transition-state theory on optB88-vdW//r²SCAN+rVV10 run on amorphous HfO2 with 6.7 OH per nm², reaction C2H5S2* + H* → ethanedithiol at a full inhibitor layer of 1,2-ethanedithiol (bound by ethanedithiol + OH* → C2H5S2* + H2O; 3.3 per nm²), 1.19 nm² cell (remark: r2SCAN+rVV10 missed its lab check on layers' densities and losses; one patch of a glass that a learned potential made) finished: Arrhenius E_a,fwd at 250 °C = 0.63 eV, lg(k_forward/s⁻¹) at 250 °C = 7.6, log10 of the back-reaction rate constant in s⁻¹ at 250 °C = 11.2, Arrhenius activation energy for product desorption into the gas phase at 250 °C = 1.13 eV, log10 k_des (k_des in s⁻¹) for the gaseous product at 250 °C = 6.2
transition-state theory on r²SCAN+rVV10 run on pristine W(110), reaction [C2H5O]* + HfI4 → I* + [C2H5O]HfI3 at a full inhibitor layer of ethanol (bound by EtOH → C2H5O* + ½ H2; 6.7 per nm²), 10 Pa gas pressure, 1.48 nm² cell (remark: not checked against measurements; a lower path may exist; from a constrained structure, not a true saddle; the top may be a constrained point on the way into the layer; with estimated vibrations) finished: Arrhenius activation energy E_a with the adsorbed state as initial state, T = 250 °C = 1.19 eV, common logarithm of the forward reaction rate coefficient (per second, from the adsorbed state) at 250 °C = 0.6, log10 of the back-reaction rate constant in s⁻¹ at 250 °C = -0.9, log10 of the fraction of impinging molecules that react at 250 °C = -12.4
r²SCAN+rVV10 run on Si0.5Ge0.5(100) with OH on the Si end and H on the Ge end of each dimer, placed on alternate sides of the row, reaction O-H* + Ru(EtCp)2 → O-Ru(EtCp)* + EtCpH (Ru(EtCp)2 = bis(ethylcyclopentadienyl)ruthenium) at a full inhibitor layer of (dimethylamino)trimethylsilane (bound by SiMe3(NMe2) + H* → SiC3H9* + C2H7N; 3.3 per nm²), less one molecule per cell,, surface cell area 1.22 nm² (remark: not checked against measurements; one random arrangement of the alloy) finished: apparent activation energy relative to the separated reactants = 1.40 eV, activation barrier from the adsorbed state = 2.33 eV, ΔE_TS, inhibited minus uninhibited surface, each at its best site = 0.35 eV, energy change of reaction from isolated reactants to adsorbed products = 1.21 eV, E(separated products) − E(separated reactants) = 1.91 eV
r²SCAN+rVV10 run on pristine Pt(111), tetrakis(dimethylamido)hafnium adsorbed on a full inhibitor layer of pyridine (bound by pyridine → C5H4N* + ½ H2; 4.2 per nm²), surface cell area 1.67 nm² (remark: not checked against measurements) finished: ΔE_ads for the molecularly adsorbed state (negative = stable) = -0.71 eV
transition-state theory on rev-vdW-DF2//r²SCAN+rVV10 run on disordered RuO2 adlayer on Ru(0001) with surface OH coverage of 3.8 per nm² (model of native RuOx on Ru), reaction MoCl5 → MoCl4* + Cl* at a full inhibitor layer of aniline (bound by aniline + OH* → C6H6N* + H2O; 3.8 per nm²), less one molecule per cell,, 10 Pa gas pressure, 1.57 nm² cell (remark: not checked against measurements; from a constrained structure, not a true saddle; its electronic state is in doubt; one patch of a glass that a learned potential made; with estimated vibrations) finished: log10 of the back-reaction rate constant in s⁻¹ at 400 °C = 8.1, base-10 logarithm of the per-site forward rate in s⁻¹ at 400 °C, assuming no reverse reaction = 4.1
transition-state theory on rev-vdW-DF2//r²SCAN+rVV10 run on amorphous WO3 with an OH density of 4.1 nm⁻², as a model of native W oxide, reaction [C4H9O3P]H* + MoO2Cl2 → [C4H9O3P]MoO2Cl* + HCl at a full inhibitor layer of butylphosphonic acid (bound by BuPO3H2 + OH* → PC4H10O3* + H2O; 1.4 per nm²), 10 Pa gas pressure, 1.46 nm² cell (remark: not checked against measurements; one patch of a glass that a learned potential made; with estimated vibrations) finished: log10 of the net rate per site in s⁻¹ at 250 °C, ignoring competing reactions = -0.6, log10 of the net rate per site in s⁻¹ at 400 °C, ignoring competing reactions = -0.7, log10 of the net rate per site in s⁻¹ at 550 °C, ignoring competing reactions = -0.7
transition-state theory on optB88-vdW//r²SCAN+rVV10 run on Ru(0001) with O adatoms occupying 25% of the hcp hollow sites in a (2×2) array, reaction [C6H6N]* + MoCl5 → Cl* + [C6H6N]MoCl4* at a full inhibitor layer of aniline (bound by aniline → C6H6N* + ½ H2; 4.0 per nm²), 10 Pa gas pressure, 1.76 nm² cell (remark: not checked against measurements; an unconfirmed saddle; each molecule is taken to wait as the bound ion; the adsorbed precursor is ionized, so this holds only at about one per cell; the product can fall back, so it assumes a further step that takes 1 s; with estimated vibrations) finished: log10 of the net rate per site in s⁻¹ at 250 °C, ignoring competing reactions = -10.2, log10 of the net rate per site in s⁻¹ at 400 °C, ignoring competing reactions = -7.3, log10 of the net rate per site in s⁻¹ at 550 °C, ignoring competing reactions = -7.0
r²SCAN+rVV10 run on amorphous SiO2 with 4.1 OH per nm², carrying the product of O-H* + CoCp(CO)2 → O-Co(CO)2* + CpH, H2 adsorbed, 1.45 nm² cell (remark: one patch of a glass that a learned potential made; the precursor's own reaction is doubtful; the slab has a lower form) finished: minimum H(molecule)–O(surface) distance = 2.82 angstrom, q_Bader of the adsorbed molecule = 0.00 e
transition-state theory on HSE06-D3(BJ)//r²SCAN+rVV10 run on hydroxylated hexagonal La2O3(0001), with 10.0 OH per nm², tetrakis(dimethylamido)hafnium adsorbed on a full inhibitor layer of butanethiol (bound by BuSH + OH* → C4H9S* + H2O; 5.8 per nm²), 1.20 nm² cell, gas at 10 Pa (remark: not checked against measurements; the slab has a lower form; the surface has many forms, and lower ones may exist; with estimated vibrations) finished: log10 of the equilibrium site occupancy (fraction of sites) by the intact molecule at 250 °C, neglecting reactions = -10.2
transition-state theory on optB88-vdW//r²SCAN+rVV10 run on bare Cu(111), reaction [C2H3O2]* + Ru(PhEt)(Et-chd) → [C2H3O2]Ru(PhEt)* + Et-chd (Ru(PhEt)(Et-chd) = (1-ethyl-1,4-cyclohexadiene)(ethylbenzene)ruthenium) at a full inhibitor layer of acetic acid (bound by AcOH → C2H3O2* + ½ H2; 6.7 per nm²), 1.48 nm² cell, gas at 10 Pa (remark: not checked against measurements; from a constrained structure, not a true saddle; the true top may be higher; with estimated vibrations) finished: log10 of the net rate per site in s⁻¹ at 150 °C, ignoring competing reactions = -13.2, log10 of the net rate per site in s⁻¹ at 250 °C, ignoring competing reactions = -10.6, log10 of the net rate per site in s⁻¹ at 350 °C, ignoring competing reactions = -8.8
RPBE//r²SCAN+rVV10 run on bare Mo(110), reaction C4H7O* + H2 → C4H8O + H* at a full inhibitor layer of butanoic acid (bound by nPrCOOH → C4H7O* + O* + ½ H2; 3.9 per nm²), 1.54 nm² cell (remark: r2SCAN+rVV10 missed its lab check on layers' densities and losses; the top comes before the co-reactant splits) finished: activation barrier from the adsorbed state = 0.12 eV, apparent activation energy relative to the separated reactants = 0.48 eV
transition-state theory on r²SCAN+rVV10 run on Si(100)-(2×1), with one Cl on each dimer atom, reaction Ru(PhEt)(Et-chd) → Ru(PhEt)* + Et-chd (Ru(PhEt)(Et-chd) = (1-ethyl-1,4-cyclohexadiene)(ethylbenzene)ruthenium), 1.18 nm² cell, gas at 10 Pa (remark: not checked against measurements) finished: Arrhenius activation energy for product desorption into the gas phase at 250 °C = 0.41 eV, log10(ν_des / s⁻¹) of the gaseous product at 250 °C = 16.5, log10 k_des (k_des in s⁻¹) for the gaseous product at 250 °C = 12.6